First-principles data

Formula & System & Theory & Remark & Result \\
\hline
MgCl$_2$(10$\bar{1}$4) surface & ligand transfer Cl* + Sn(acac)2 → acac* + SnCl(acac), which hands acac to a top Mg atom (originally bonded to 5 Cl), 1.56 nm² surface cell & HSE06-D3(BJ)//r2SCAN+rVV10 & not checked against measurements & energy of the most strongly bound state found relative to the separated reactants -1.94 eV; ΔE from the most strongly bound state found to the isolated products 1.28 eV \\
bare GaN(10-10) & C atom (in CH3AlCl; bonded to 3 H and Al) of reacted AlMe2Cl (split into CH3AlCl (on Ga and N) and CH3 (on Ga)), coverage 1.01 per nm² & HSE06 ΔSCF on r2SCAN+rVV10 geometries & not checked against measurements; other products may be lower & C 1s XPS chemical shift vs. gas-phase Al(CH3)2Cl (its C bonded to 3 H and Al) -1.54 eV \\
pristine tantalum (110) substrate & Ru atom (in C8H10O2Ru; bonded to 6 C, and to 3 Ta of the surface) of the adsorbed product of the step Ru(dmbd)(CO)3 → Ru(dmbd)(CO)2* + CO* (dmbd = 2,3-dimethylbutadiene), surface concentration Γ = 0.81 nm⁻² & RPBE ΔSCF on r2SCAN+rVV10 geometries & not checked against measurements; the product may have lower forms; less sure for a transition metal in a compound & core-level Ru 3d5/2 binding-energy shift (relative to Ru bonded to 7 C in gaseous Ru(dmbd)(CO)3, after adding the adsorbate-free surface's work function) -2.51 eV \\
sapphire (alumina) & substitutional osmium impurity at the aluminum site, charge -2, spin 1/2, about C1 symmetry, nucleus: O with 3 Al at 1.75 to 1.86 Å and 1 Os at 2.28 Å, 2.28 Å from the atom with the most spin & PBEsol on HSE06 geometries & this charge is never the stable one & ¹⁷O isotropic hyperfine coupling constant -118 MHz; anisotropic part b of the ¹⁷O hyperfine interaction (A∥ = a$_{iso}$ + 2b) -12.1 MHz; ¹⁷O quadrupole coupling constant 1.97 MHz; spin density integrated over the atom's Voronoi cell 0.093 electrons \\